GaPF6 in R-3, No. 148
functional: r2SCAN
density ρ: 3.37 g/cm^3
decomposition energy (negative if stable): 151 meV/atom
cohesive energy (E_coh): 3.96 eV atom⁻¹

Mg3MoN4 in I-42m, No. 121
functional: HSE06
formation enthalpy: -0.80 eV atom⁻¹

LuGa(BO3)2 in R-3
functional: r2SCANh
formation enthalpy: -2.86 eV atom⁻¹

AgScSe2 in I41/amd, No. 141
functional: r2SCAN
density ρ: 5.80 g/cm^3
decomposition energy (negative if stable): 63 meV/atom
cohesive energy (E_coh): 4.21 eV atom⁻¹
experimental value: AgScSe2 (orthorhombic, AgErSe2 type, P212121): density 5.33 g/cm³ (X-ray density)

Te7S2 in C2, No. 5
functional: r2SCAN+rVV10
V/N: 31.7 Å3/atom

HfSn2S4 in Pnma, No. 62
functional: HSE06
min[E_CB2(k) − E_CB1(k)] for k near the CBM (HSE06, up to 5 eV): 0.00 eV
limited electron m*_DOS (HSE06): 0.93 mₑ

CsGa5Te8 in I-4m2, No. 119
functional: r2SCAN+rVV10
theoretical bandgap: 0.97 eV

LuYO2S in P3m1, No. 156, temperature: 300
functional: HSE06
lattice contribution to the thermal conductivity at room temperature, maximum over all directions (Boltzmann transport, HSE06): 14.21 W m-1 K-1
direction-averaged LTC in the isotopically pure limit at room temperature (phonon BTE at the HSE06 level): 12.31 W m-1 K-1
τ_4ph⁻¹/τ_tot⁻¹ for heat-carrying phonons at room temperature (HSE06, Boltzmann equation): 4.1 %
phonon mean free path at 50% cumulative lattice thermal conductivity at room temperature (BTE, HSE06): 55.8 nm
phonon thermal conductivity along a at room temperature from the BTE with HSE06 force constants: 14.21 W m-1 K-1
lattice thermal conductivity along the b axis at room temperature from the Boltzmann transport equation with HSE06: 14.21 W m-1 K-1